First-principles data

Pb2P3O10 (space group Cm, No. 8), at the r2SCAN equilibrium geometry, lattice constants ordered c < a < b by r²SCAN → resistivity scaling figure of merit ρλ (constant-λ approximation, from orientation-averaged σ) 43.3 ×10⁻¹⁶ Ω m²
Pt5TlSi (space group P4/mmm), r2SCAN structure by r²SCAN → (ρ₀λ)_a, constant mean free path 13.0 ×10⁻¹⁶ Ω m², ρλ along the c axis at constant λ 17.3 ×10⁻¹⁶ Ω m², resistivity scaling figure of merit ρλ (constant-λ approximation, from orientation-averaged σ) 14.2 ×10⁻¹⁶ Ω m²
parkerite-type Ni3Bi2Se2, DFT structure at the r2SCAN level, a axis longest and c shortest by r²SCAN → resistivity scaling figure of merit ρλ (constant-λ approximation, from orientation-averaged σ) 22.6 ×10⁻¹⁶ Ω m²
WBe12 (space group I4/mmm, No. 139), r²SCAN geometry by r2SCAN + spin-orbit coupling → (ρ₀λ)_a, constant mean free path 30.8 ×10⁻¹⁶ Ω m², ρλ along the c axis at constant λ 17.6 ×10⁻¹⁶ Ω m², resistivity scaling figure of merit ρλ (constant-λ approximation, from orientation-averaged σ) 24.7 ×10⁻¹⁶ Ω m²
Pd13Tl9 (space group P-3m1), r2SCAN structure by r2SCAN + spin-orbit coupling → (ρ₀λ)_a, constant mean free path 26.7 ×10⁻¹⁶ Ω m², ρλ along the c axis at constant λ 27.2 ×10⁻¹⁶ Ω m², resistivity scaling figure of merit ρλ (constant-λ approximation, from orientation-averaged σ) 26.8 ×10⁻¹⁶ Ω m²
TaRuSi (space group Ima2, No. 46), at the r2SCAN equilibrium geometry, lattice constants ordered c < a < b by LAK → (ρ₀λ)_a, constant mean free path 12.9 ×10⁻¹⁶ Ω m², ρ₀λ product along b (constant mean free path approximation) 50.7 ×10⁻¹⁶ Ω m², ρλ along the c axis at constant λ 61.5 ×10⁻¹⁶ Ω m², resistivity scaling figure of merit ρλ (constant-λ approximation, from orientation-averaged σ) 26.4 ×10⁻¹⁶ Ω m²
trigonal platinum dibismuthide (space group P31m, No. 157), r²SCAN geometry by HSE (remark: without dispersion, so weakly bound layers or chains may lie too far apart) → (ρ₀λ)_a, constant mean free path 32.1 ×10⁻¹⁶ Ω m², ρλ along the c axis at constant λ 25.9 ×10⁻¹⁶ Ω m², resistivity scaling figure of merit ρλ (constant-λ approximation, from orientation-averaged σ) 29.7 ×10⁻¹⁶ Ω m²
Lu3Pd2Ga9 (space group Immm), r2SCAN structure, axes a < b < c by HSE → (ρ₀λ)_a, constant mean free path 32.2 ×10⁻¹⁶ Ω m², ρ₀λ product along b (constant mean free path approximation) 39.9 ×10⁻¹⁶ Ω m², ρλ along the c axis at constant λ 45.2 ×10⁻¹⁶ Ω m², resistivity scaling figure of merit ρλ (constant-λ approximation, from orientation-averaged σ) 38.3 ×10⁻¹⁶ Ω m²
Li2AgAl (space group F-43m), r2SCAN structure by HSE → ρ₀λ product (constant mean free path approximation) 8.86 ×10⁻¹⁶ Ω m²
Ni3Te2 (space group P21/m), r2SCAN structure, axes b < a < c by r²SCAN → resistivity scaling figure of merit ρλ (constant-λ approximation, from orientation-averaged σ) 16.0 ×10⁻¹⁶ Ω m²
Mg2Ir5GaB2 (space group P4/mbm, No. 127), r²SCAN geometry by HSE → (ρ₀λ)_a, constant mean free path 23.3 ×10⁻¹⁶ Ω m², ρλ along the c axis at constant λ 12.7 ×10⁻¹⁶ Ω m², resistivity scaling figure of merit ρλ (constant-λ approximation, from orientation-averaged σ) 18.2 ×10⁻¹⁶ Ω m²
CaAuBi (space group P63mc, No. 186), r²SCAN geometry by LAK (remark: without dispersion, so weakly bound layers or chains may lie too far apart; its Fermi surface is small, so slight doping could change this greatly) → (ρ₀λ)_a, constant mean free path 165 ×10⁻¹⁶ Ω m², ρλ along the c axis at constant λ 338 ×10⁻¹⁶ Ω m², resistivity scaling figure of merit ρλ (constant-λ approximation, from orientation-averaged σ) 199 ×10⁻¹⁶ Ω m²
MoIr3 (space group P63/mmc), r2SCAN structure by r2SCAN + spin-orbit coupling → (ρ₀λ)_a, constant mean free path 10.3 ×10⁻¹⁶ Ω m², ρλ along the c axis at constant λ 8.96 ×10⁻¹⁶ Ω m², resistivity scaling figure of merit ρλ (constant-λ approximation, from orientation-averaged σ) 9.81 ×10⁻¹⁶ Ω m²
LuRu2Si2 (space group I4/mmm, No. 139), r²SCAN geometry by LAK → (ρ₀λ)_a, constant mean free path 15.0 ×10⁻¹⁶ Ω m², ρλ along the c axis at constant λ 10.1 ×10⁻¹⁶ Ω m², resistivity scaling figure of merit ρλ (constant-λ approximation, from orientation-averaged σ) 12.9 ×10⁻¹⁶ Ω m²
BaRu2P2 (space group I4/mmm), r2SCAN structure by HSE → (ρ₀λ)_a, constant mean free path 25.1 ×10⁻¹⁶ Ω m², ρλ along the c axis at constant λ 32.8 ×10⁻¹⁶ Ω m², resistivity scaling figure of merit ρλ (constant-λ approximation, from orientation-averaged σ) 27.3 ×10⁻¹⁶ Ω m²
Hf4CuSi4 (space group C2/m, No. 12), relaxed using the r2SCAN functional, b the shortest axis and a the longest by HSE → resistivity scaling figure of merit ρλ (constant-λ approximation, from orientation-averaged σ) 21.7 ×10⁻¹⁶ Ω m²
Ni2In3 (space group P-3m1, No. 164), r²SCAN geometry by GGA-PBEsol → (ρ₀λ)_a, constant mean free path 12.6 ×10⁻¹⁶ Ω m², ρλ along the c axis at constant λ 19.1 ×10⁻¹⁶ Ω m², resistivity scaling figure of merit ρλ (constant-λ approximation, from orientation-averaged σ) 14.2 ×10⁻¹⁶ Ω m²
ScRh3Si7 (space group R-3c, No. 167), r²SCAN geometry by r2SCAN + spin-orbit coupling → (ρ₀λ)_a, constant mean free path 51.3 ×10⁻¹⁶ Ω m², ρλ along the c axis at constant λ 130 ×10⁻¹⁶ Ω m², resistivity scaling figure of merit ρλ (constant-λ approximation, from orientation-averaged σ) 64.2 ×10⁻¹⁶ Ω m²
zirconium monochloride (space group R-3m, No. 166), r²SCAN geometry by LAK (remark: without dispersion, so weakly bound layers or chains may lie too far apart; the lattice has imaginary phonons at 295 K in one or more functionals) → (ρ₀λ)_a, constant mean free path 86.6 ×10⁻¹⁶ Ω m², ρλ along the c axis at constant λ 3840 ×10⁻¹⁶ Ω m², resistivity scaling figure of merit ρλ (constant-λ approximation, from orientation-averaged σ) 128 ×10⁻¹⁶ Ω m²
CsCl-type LuHg (space group Pm-3m), r2SCAN structure by r2SCAN + spin-orbit coupling → ρ₀λ product (constant mean free path approximation) 12.7 ×10⁻¹⁶ Ω m²
SrPtIn (space group Pnma), r2SCAN structure, axes b < a < c by HSE → (ρ₀λ)_a, constant mean free path 22.5 ×10⁻¹⁶ Ω m², ρ₀λ product along b (constant mean free path approximation) 12.4 ×10⁻¹⁶ Ω m², ρλ along the c axis at constant λ 29.0 ×10⁻¹⁶ Ω m², resistivity scaling figure of merit ρλ (constant-λ approximation, from orientation-averaged σ) 18.8 ×10⁻¹⁶ Ω m²
beta1-Cu3Al, r²SCAN geometry by GGA-PBEsol (remark: the lattice has imaginary phonons at 295 K in one or more functionals) → ρ₀λ product (constant mean free path approximation) 7.13 ×10⁻¹⁶ Ω m²
LaNi2Si2 (space group I4/mmm), r2SCAN structure by GGA-PBEsol → (ρ₀λ)_a, constant mean free path 12.0 ×10⁻¹⁶ Ω m², ρλ along the c axis at constant λ 9.89 ×10⁻¹⁶ Ω m², resistivity scaling figure of merit ρλ (constant-λ approximation, from orientation-averaged σ) 11.2 ×10⁻¹⁶ Ω m²
CaHgPb (space group P63/mmc, No. 194), r²SCAN geometry by HSE → (ρ₀λ)_a, constant mean free path 19.7 ×10⁻¹⁶ Ω m², ρλ along the c axis at constant λ 28.8 ×10⁻¹⁶ Ω m², resistivity scaling figure of merit ρλ (constant-λ approximation, from orientation-averaged σ) 22.1 ×10⁻¹⁶ Ω m²
Mg3Pt2Al (space group Fd-3m, No. 227), r²SCAN geometry by LAK → ρ₀λ product (constant mean free path approximation) 17.7 ×10⁻¹⁶ Ω m²
LiRhAl2 (space group Fm-3m) by HSE (remark: not checked against measurements) → ρ₀λ product (constant mean free path approximation) 8.34 ×10⁻¹⁶ Ω m²
B1 titanium monocarbide by r²SCAN (remark: not checked against measurements) → ρ₀λ product (constant mean free path approximation) 23.3 ×10⁻¹⁶ Ω m²
HfRhSn (space group P-62m, No. 189), r²SCAN geometry by LAK → (ρ₀λ)_a, constant mean free path 445 ×10⁻¹⁶ Ω m², ρλ along the c axis at constant λ 10.3 ×10⁻¹⁶ Ω m², resistivity scaling figure of merit ρλ (constant-λ approximation, from orientation-averaged σ) 29.5 ×10⁻¹⁶ Ω m²
ReGa3 (space group P42/mnm), r2SCAN structure by LAK → (ρ₀λ)_a, constant mean free path 33.0 ×10⁻¹⁶ Ω m², ρλ along the c axis at constant λ 28.9 ×10⁻¹⁶ Ω m², resistivity scaling figure of merit ρλ (constant-λ approximation, from orientation-averaged σ) 31.5 ×10⁻¹⁶ Ω m²
K2Mg5Sn3 (space group I4/mmm, No. 139), r²SCAN geometry by GGA-PBEsol → (ρ₀λ)_a, constant mean free path 31.9 ×10⁻¹⁶ Ω m², ρλ along the c axis at constant λ 730 ×10⁻¹⁶ Ω m², resistivity scaling figure of merit ρλ (constant-λ approximation, from orientation-averaged σ) 46.9 ×10⁻¹⁶ Ω m²
V3B2 (space group P4/mbm) by r²SCAN (remark: not checked against measurements) → (ρ₀λ)_a, constant mean free path 17.0 ×10⁻¹⁶ Ω m², ρλ along the c axis at constant λ 10.0 ×10⁻¹⁶ Ω m², orientation-averaged ρ₀λ figure of merit in the constant-mean-free-path approximation 13.8 ×10⁻¹⁶ Ω m²
Ba5Ga5Pb (space group P-6m2, No. 187), r²SCAN geometry by r2SCAN + spin-orbit coupling → (ρ₀λ)_a, constant mean free path 35.8 ×10⁻¹⁶ Ω m², ρλ along the c axis at constant λ 43.2 ×10⁻¹⁶ Ω m², resistivity scaling figure of merit ρλ (constant-λ approximation, from orientation-averaged σ) 38.0 ×10⁻¹⁶ Ω m²